Calculated properties

mTASK predicts that trigonal Zr2Pt2SSe7 [P3m1, #156] has a mean density of states in a window of roughly ±0.4 eV centred on EF of 0.099 states/eV per atom.
GGA-PBEsol predicts that the point defect Sb_Pt in tetragonal CaPt2O4 [P4_2/mmc, #131] (1 of 8 replaced) has a mean density of states in a window of roughly ±0.4 eV centred on EF of 0.546 states/eV per atom.